Compound  Space group  System  Theory  Remark  Result
amorphous Al2O3 with 7.2 OH groups/nm²  -  surface O atom (bonded to H and 2 Al, and to Hf of the adsorbate; donating an H bond to O; 1.3 Å below the adsorbate-free surface's top heavy atom) beside intact adsorbed HfBr4, adsorbed at a surface density of 0.90 × 10¹⁴ per cm²  PBEsol ΔSCF on r2SCAN+rVV10 geometries  its lab check passed, but had no case like this; one small patch, and a learned potential made the glass; the surface is metastable, as it has a lower form; a bond of the surface opens  O 1s BE (vs. E_vac of the adsorbate-free surface, one-point calibration to experiment) 537.25 eV; O 1s chemical shift referenced to the substrate's own O 1s line 1.21 eV
aqueous Si-O scission with H2SO4 as the etching species (Si(OSiH3)(OH)2-OSiH3 cluster for SiO2)  -  associative mechanism, 3 additional explicit waters, preformed etchant complex at 1 mol/L  ωB97M-V/SMD//B3LYP-D4  this method missed its lab check  Gibbs free energy barrier at 25 °C (largest rise from the reactants or any preceding minimum) 70.3 kJ mol⁻¹; log10(k_Eyring/s⁻¹) per bond at 25 °C with 1 mol/L pre-associated etchant 0.5
amorphous TiO2  -  one Ne atom, at one cell's bottleneck, in a ring of 5 Ti and 5 O atoms, centred 1.64 Å from the nearest atom of the undisturbed glass, closest contact Ne to O 2.23 Å  rev-vdW-DF2 on r2SCAN+rVV10 geometries  not checked against measurements; a learned potential made the glass  activation energy of permeability (peak of the lowest-barrier path across the glass, gas-phase reference) 1.76 eV; ETS − E_min for diffusion (TS: highest point of the easiest path through the glass, min: lowest-energy site) 1.68 eV
Si30B8O72 glass (a borosilicate with cation ratio B:Si = 4:15)  -  reaction B-O + NH3 → B-NH2 + H-O of one molecule with one B-O bond, one scissile bond (1.36 Å, chosen for a low TS), attacked B center bound to 3 O, leaving-group O to 1 B and 1 Si at 141° to the scissile bond  transition-state theory on r2SCAN+rVV10  not checked against measurements; the glass is a bond-switching model; no tunnelling or back reaction  log10 of the frequency factor in s⁻¹ at 25 °C, zero-point term included 14.7; log10 rate coefficient (s⁻¹, molecule already at the bond, 400 °C) 3.6; log₁₀ k_eff (effective rate per bond in s⁻¹, equilibrium with 1 bar gas, 400 °C) 2.4; log10 of the frequency factor in s⁻¹ at 400 °C, zero-point term included 13.7; log10 rate coefficient (s⁻¹, molecule already at the bond, 900 °C) 7.6; log₁₀ k_eff (effective rate per bond in s⁻¹, equilibrium with 1 bar gas, 900 °C) 3.6
I atom adsorbed on the Al-terminated Al3Ti(110) surface  -  -  detailed balance with unit sticking on rev-vdW-DF2  this method missed its lab check on binding energies  log10(kd/s⁻¹) for desorption at 200 °C -14.6; log10(kd/s⁻¹) for desorption at 300 °C -9.7; log10(kd/s⁻¹) for desorption at 400 °C -6.2
amorphous InGaZnO4  -  Ga atom (bonded to 5 O; 3.14 Å from the defect) at an O vacancy holding two H (charge 0; as two H on metals; the missing O was bonded to 1 Ga and 2 Zn; nearest metals Zn at 1.5 Å, Zn at 2.7 Å, Zn at 2.8 Å, Zn at 3.5 Å and Ga at 3.5 Å)  HSE06 on r2SCAN geometries  such values missed their lab check; a learned potential made the glass; the structure isn't a minimum in HSE06; includes a lasting rearrangement of the glass  ⁷¹Ga NMR quadrupolar coupling parameter C_Q -13.9 MHz
clean molybdenum (110) surface  -  reaction Ru(EtCp)2 → C14H17Ru* + H* (by C-H scission; Ru(EtCp)2 = bis(ethylcyclopentadienyl)ruthenium) at a full inhibitor layer of bis(dimethylamino)dimethylsilane (bound by SiMe2(NMe2)2 → SiC6H17N2* + ½ H2; 2.0 per nm²), less one molecule per cell,, 1.54 nm² surface unit cell, gas-phase pressure of 10 Pa  transition-state theory on rev-vdW-DF2//r2SCAN+rVV10  not checked against measurements; an unconfirmed saddle; the inhibitors move aside, over an unknown barrier; with estimated vibrations  log10 of the back-reaction rate constant in s⁻¹ at 250 °C 11.8; log10 of the reactive uptake coefficient at 250 °C 0.0
praseodymium-doped ZrO2 in the polar Pca2_1 phase, Pr on 6.25% of cation sites with compensating V_O on 1.56% of O sites  -  cell and ions relaxed to zero stress, single Zr30Pr2O63 SQS cell, single-domain state, 1 along the long axis, 3 along P measured from the fluorite phase  HSE06  not checked against measurements  elastic stiffness constant C11 318 GPa; elastic stiffness constant C22 372 GPa; elastic stiffness constant C33 372 GPa; elastic stiffness constant C23 123 GPa; elastic stiffness constant C13 96 GPa; elastic stiffness constant C12 124 GPa
Heusler LiPd2Ge  Fm-3m, no. 225  -  r2SCAN + Boltzmann transport with electron-phonon scattering  this method missed its lab check on Hall coefficients for a constant mean free path; the lattice has imaginary phonons at 295 K in one or more functionals  normal Hall coefficient at 295 K (low field, negative for n-type conduction) 0.725 ×10⁻¹⁰ m³/C; phonon-limited Hall mobility μH at 295 K 4.9 cm²/Vs
gas-phase reaction Ta(CF3)Cl4 → Ta(CF3)Cl3 + Cl  -  -  a collision-limit estimate on ωB97M-V//PBE0-D3(BJ)  not checked against measurements  upper limit of log10 k∞ (k∞ in s⁻¹) at 200 °C -21.5; upper limit of log10 k∞ (k∞ in s⁻¹) at 300 °C -14.8; upper limit of log10 k∞ (k∞ in s⁻¹) at 400 °C -10.1
loss of one Cl atom from adsorbed SiCl(CH3)2 to the Ir(111) surface, leaving Si(CH3)2* and Cl*  -  -  r2SCAN+rVV10//rev-vdW-DF2  not checked against measurements  surface reaction energy ΔE, each adsorbate in its own cell -0.24 eV
substitutional P on Ru sites at the RuAl(110)/TiN(111) interface (Ti-terminated TiN)  -  solute coverage 1 atom per 1.64 nm², 13:21 coincidence cell, 11.3° rotation, TiN strained 1.7% and -1.2%  RPBE  not checked against measurements; an idealized interface, with no sites tried inside the TiN; a lower, rearranged form isn't counted  solute segregation energy to the energetically preferred site from a substitutional site in bulk RuAl (negative if bound) -0.77 eV
wurtzite-structure GaN containing 12.5 at.% beryllium and 12.5 at.% tin relative to total cations  -  fully relaxed, single Ga36Be6Sn6N48 SQS, single domain  HSE06  the same calculation in r2SCAN+rVV10 missed its lab check  d33 piezoelectric coefficient 3.2 pm/V; d31 piezoelectric coefficient -1.5 pm/V; d15 piezoelectric coefficient -2.8 pm/V; clamped-film piezoelectric coefficient d33,f along c 2.36 pm/V
an isolated pair of neutral H and K atoms  -  lowest electronic state found, relative to the separate atoms  scalar-relativistic Hartree-Fock  not checked against measurements  pair interaction energy at an interatomic distance of 0.6 Å 44.03 eV; pair interaction energy at an interatomic distance of 0.7 Å 27.82 eV; pair interaction energy at an interatomic distance of 0.8 Å 18.79 eV; pair interaction energy at an interatomic distance of 0.9 Å 13.53 eV; pair interaction energy at an interatomic distance of 1 Å 10.04 eV; pair interaction energy at an interatomic distance of 1.1 Å 7.498 eV
V2CAs MAX phase  -  DFT-r2SCAN optimised crystal structure  LAK  -  ρ₀λ product along a (constant mean free path approximation) 14.2 ×10⁻¹⁶ Ω m²; product of bulk resistivity and electron mean free path for current along c, with constant mean free path 8.70 ×10⁻¹⁶ Ω m²; product of bulk resistivity and electron mean free path ρ0λ (constant λ, conductivity averaged over directions) 11.7 ×10⁻¹⁶ Ω m²
reaction RhH(PF3)4* + H* → Rh(PF3)4* + H2* on the Al/Rh-terminated RhAl(110) surface  -  -  harmonic transition-state theory on rev-vdW-DF2  this method missed its lab check on barriers; the barrier may be too low, as DFT didn't follow the whole path  log10 of the forward rate coefficient in s⁻¹ per surface site at 200 °C, for unit coverages of the reactants 6.5; log10 of the forward rate coefficient in s⁻¹ per surface site at 300 °C, for unit coverages of the reactants 7.7; log10 of the forward rate coefficient in s⁻¹ per surface site at 400 °C, for unit coverages of the reactants 8.7; base-10 logarithm of the per-site reverse rate constant in s⁻¹ at 300 °C and unit coverages 0.0